Computed values

tetragonal PuNTe (space group P4/nmm) by HSEsol => magnetic moment per atom 1.15 μ_B/atom
rhombohedral CoRhCl6 (space group R-3), 3 GPa by DFT (LDA) => magnetic moment per atom 0.40 μ_B/atom
rhombohedral Mg2MnGa3 (space group R-3m) by DFT (r2SCAN) => magnetic moment per atom 0.00 μ_B/atom
hexagonal MnNiSi, 1.5 GPa by DFT (r2SCAN) => magnetic moment per atom 1.18 μ_B/atom [expt.: MnNiSi (Pnma) at ambient pressure: saturation moment per atom 0.773 μB (300 K, at 20 kOe)]
tetragonal Cs2MnF2I4 (space group I4/mmm) by hybrid DFT (HSE06) => magnetic moment per atom 0.33 μ_B/atom
tetragonal Ti4CoCu8Al3 (space group P4/mmm), biaxially strained by -0.8% in the (001) plane by DFT (PBEsol) (remark: doubtful) => magnetic moment per atom 0.21 μ_B/atom
monoclinic IrNi3 (space group C2/m) by vdW-DF-C09 => magnetic moment per atom 0.42 μ_B/atom
trigonal Fe2Sn (space group P-3m1), AFM, alternating (11-20) planes by DFT (r2SCAN) => magnetic moment per atom 0.00 μ_B/atom